Simulation summary

formula, space group, case, method, result
cubic SrLaCuIn, No. 216, on the lattice of SrLaAuIn, HSE, density of states within about 0.2 eV of the Fermi energy 0.663 states/eV per atom; mean Fermi speed 4.325 10⁵ m/s
tetragonal Pb2CaAsBr2Cl, No. 123, -, OFR2, density of states within about 0.2 eV of the Fermi energy 0.116 states/eV per atom
cubic ScHfIr2, No. 225, -, AM05, density of states within about 0.2 eV of the Fermi energy 0.770 states/eV per atom; mean Fermi speed 5.019 10⁵ m/s
CaPdNiP2, I-4m2, -, r²SCAN+SOC, density of states within about 0.2 eV of the Fermi energy 0.415 states/eV per atom
ScZrRuPt, F-43m, -, r²SCAN+rVV10, density of states within about 0.2 eV of the Fermi energy 0.699 states/eV per atom; mean Fermi speed 4.643 10⁵ m/s
TaNiAs, P63/mmc, -, HSE, density of states within about 0.2 eV of the Fermi energy 0.250 states/eV per atom; polycrystalline shear modulus in the Voigt-Reuss-Hill approximation 81.65 GPa; Hill-averaged Young's modulus 217.5 GPa; C11 350.5 GPa; C12 217.5 GPa; C13 148.1 GPa
tetragonal AgCu7, No. 123, -, AM05, density of states within about 0.2 eV of the Fermi energy 0.293 states/eV per atom
tetragonal YNbGe, No. 129, -, LAK, density of states within about 0.2 eV of the Fermi energy 0.983 states/eV per atom
BaAgZn2Ga, Imm2, at 3 GPa, vdW-DF2, density of states within about 0.2 eV of the Fermi energy 0.547 states/eV per atom
tetragonal Au2Ag2Al, No. 139, on the lattice of Pd2Ag2Al, LDA+SOC, density of states within about 0.2 eV of the Fermi energy 0.266 states/eV per atom
PdZn2, P-3m1, -, HSE, density of states within about 0.2 eV of the Fermi energy 0.270 states/eV per atom; mean Fermi speed 10.65 10⁵ m/s
hexagonal W2AlC, No. 194, -2.25% biaxial strain in the (10-10) plane, LDA, density of states within about 0.2 eV of the Fermi energy 0.573 states/eV per atom
CaLaIr, P3m1, -, HSE, density of states within about 0.2 eV of the Fermi energy 0.373 states/eV per atom; mean Fermi speed 3.526 10⁵ m/s; polycrystalline shear modulus in the Voigt-Reuss-Hill approximation 10.98 GPa; Hill-averaged Young's modulus 29.09 GPa; C11 62.07 GPa; C12 22.00 GPa
orthorhombic Mn5Pb, No. 65, -, optB86b-vdW, density of states within about 0.2 eV of the Fermi energy 1.024 states/eV per atom; near-E_F spin polarization -5.53 %; largest single-site spin moment (m_max) 2.971 μ_B
LiRu, P-6m2, -, AM05, "density of states within about 0.2 eV of the Fermi energy 0.847 states/eV per atom; mean Fermi speed 5.247 10⁵ m/s; ħω_p (directional average) 8.012 eV; bare in-plane plasma frequency ω_p,ab 9.804 eV; ħω_p,c 0.577 eV; ρ × λ (directional average) 5.408 10⁻¹⁶ Ω m²"
hcp cadmium metal, No. 194, -2.25% uniaxial strain along [11-20], r²SCAN, density of states within about 0.2 eV of the Fermi energy 0.216 states/eV per atom; ħω_p (directional average) 7.921 eV; ρ × λ (directional average) 12.16 10⁻¹⁶ Ω m²